{"compound": "alpha-stannous oxide", "space_group": "P4/nmm", "system": "H-on-O substitution", "method": "DD-RSH-CAM + a hydrogenic model with r²SCAN's band mass", "remark": "an unsure finite-size correction; the host's gap may be too wide; this method missed its lab check", "donor level (+/0) above Ev [eV]": 0.49, "donor level (+/0) below Ec [eV]": 0.01}
{"compound": "zinc(II) oxide (ZnO)", "system": "Ti-on-Zn substitution, N_defect = 1e20 cm^-3, charge state +2, free-carrier scattering omitted", "method": "PBEsol (partly with r²SCAN force constants) + T-matrix and Boltzmann transport", "remark": "the same calculation in r2SCAN missed its lab check on dopants that give free carriers; the defect's scattering is probably a little low", "avg. phonon-defect relaxation rate 1/τ_def (f = 1.5 THz) [ns⁻¹]": 1.4, "avg. phonon-defect relaxation rate 1/τ_def (f = 2 THz) [ns⁻¹]": 4.8, "avg. phonon-defect relaxation rate 1/τ_def (f = 3 THz) [ns⁻¹]": 41, "avg. phonon-defect relaxation rate 1/τ_def (f = 4 THz) [ns⁻¹]": 53}
{"compound": "Al2La", "space_group": "Fd-3m", "system": "Al vacancy", "method": "RPBE + dilute-defect thermodynamics", "remark": "the same calculation in r2SCAN missed its lab check on diffusion in compounds", "effective formation energy at 300 °C in the stoichiometric crystal [eV]": 1.28, "apparent activation energy of defect formation at 300 °C for a 0.2 at.% Al excess [eV]": 1.80, "apparent activation energy of defect formation at 300 °C for a 0.2 at.% La excess [eV]": 0.70}
{"compound": "parallel-stacked bilayer WS2 along the AbA BcB → AbA CaC sliding path", "system": "compressive normal stress of 2 GPa across the layers, letters run bottom to top, capital letters denote anions", "method": "LDA", "remark": "not checked against measurements", "lattice constant a (taken from the isolated layer and kept fixed) [Å]": 3.131, "change in electrostatic potential difference across the slab (vacuum above minus vacuum below) [mV]": 228.2, "2D switchable OOP polarization (half the absolute change in dipole moment per area) [pC/m]": 1.010, "activation energy for interlayer sliding [meV per unit cell]": 31.50, "lateral sliding barrier divided by the in-plane cell area [meV/Å²]": 3.711, "interlayer shear strength [MPa]": 1042}
{"compound": "Si3H8 adsorbed at the Ni-terminated (100) face of δ-Ni2Si, with axes b < a < c", "method": "detailed balance with unit sticking on r²SCAN+rVV10//rev-vdW-DF2", "remark": "the same calculation in rev-vdW-DF2 missed its lab check on binding energies; an adsorbate has partly split", "log₁₀ of the desorption rate coefficient in s⁻¹ at 200 °C": -22.9, "log₁₀ of the desorption rate coefficient in s⁻¹ at 300 °C": -15.6, "log₁₀ of the desorption rate coefficient in s⁻¹ at 400 °C": -10.5}
{"compound": "N_O in amorphous In-Ga-Zn-O (In:Ga:Zn = 2:1:2)", "system": "EF at the CB minimum, chemical potentials set to half the N2 and O2 energies, oxygen site previously 1.80 Å from Ga, 1.96 Å from Zn and 2.10 Å from In", "method": "DD-PBE0", "remark": "a learned potential made the glass; not checked against measurements, and a related check on crystals missed; a single hole may be bound too weakly; one site in one model", "E_form, charge state 0 [eV]": 4.72}
{"compound": "Si dangling bond back-bonded to three Si atoms near the interface of a Si(001)/SiO2/HfO2 stack", "system": "0.6 Å into the Si from interface 4, the lower (001) face of Si against SiO2, total charge 0, reaction: Si• + HF → Si-F + H", "method": "HISS", "remark": "one path at one site in one model; the released atom ends up bonded, not free; not checked against measurements", "TS energy referenced to the separated reactants, neutral dangling bond and gas-phase HF [eV]": 1.48, "EFS relative to neutral DB + HF(g) [eV]": -0.01, "ΔE of reaction, isolated reactants to isolated products [eV]": 0.49}
{"compound": "amorphous SiO2 film surface with an areal OH density of 4.1/nm²", "system": "reaction OH* + HCOOH → O2CH* + H2O, 10 Pa gas pressure, 1.45 nm² cell", "method": "transition-state theory on HSE06-D3(BJ)//r²SCAN+rVV10", "remark": "r2SCAN+rVV10 missed its lab check on sticking probabilities; a higher saddle may lie on the way; an unconfirmed saddle; one patch of a glass that a learned potential made; other bonds change too; the slab has a lower form; with estimated vibrations", "Ea(from adsorbed state, 250 °C) in the Arrhenius rate law [eV]": 0.95, "log10(k/s⁻¹) from the adsorbed state at 250 °C": 2.8, "log10(k_rev/s⁻¹) at 250 °C": 6.5, "decadic logarithm of the reaction probability per incident molecule at 250 °C": -6.9}
{"compound": "amorphous indium gallium zinc oxide with an atomic ratio of In:Ga:Zn = 3:2:1", "system": "In atom (bonded to 6 O; 2.67 Å from the defect) at interstitial H (charge -1; as a hydroxyl; nearest metals Zn at 2.5 Å, Ga at 2.5 Å, In at 2.7 Å, In at 2.8 Å and Ga at 3.0 Å)", "method": "r2SCAN", "remark": "not checked against measurements; a learned potential made the glass; metals trap two of the electrons, and in HSE06 such forms are almost never as stable as charge +1; without the cell's charged background, about 0.2 eV higher per unit of positive charge; with the core hole its sign may differ", "initial-state contribution to the In 1s binding energy shift from the average over In atoms in the defect-free film [eV]": 0.33, "In 1s BE shift (initial state only, same atom, defective minus pristine) [eV]": -0.05}
{"compound": "InGaZnO4 (amorphous, low density, 5.24 g/cm³)", "system": "Ga atom (bonded to 4 O at 1.83 to 1.89 Å) (the higher in coupling of 2 such), defect-free, melt-quenched sample 4", "method": "LAK on r²SCAN geometries", "remark": "such values missed their lab check; a learned potential made the glass", "NQCC C_Q for Ga-71 [MHz]": 15.6}
{"compound": "atomic F adsorbed on bare C54-TiSi2(001)", "system": "0.64/nm² coverage", "method": "r²SCAN+rVV10", "remark": "the thin slab distorts; the surface is metastable, as it has a lower form", "adsorbate net charge from Bader analysis [e]": -0.69, "adsorption-induced work function change [eV]": 0.25, "adsorbate spin magnetic moment from Hirshfeld partitioning (absolute value) [Bohr magnetons]": 0.00}
{"compound": "gas-phase reaction Hf(CH3O)3Cp + Si(NH2)4 → Hf(CH3O)2(NH2)Cp + Si(NH2)3(OCH3)", "system": "second reactant: a molecular model of an amino group; surface modeled: silicon nitride", "method": "PBE0-D3(BJ)//ωB97X-D3(BJ)", "remark": "not checked against measurements; another of the model's groups binds in the highest saddle, which may lie too low", "TS enthalpy at 298 K relative to separated reactants (singlet pathway, step 2 of 2) [kJ mol⁻¹]": -7.7}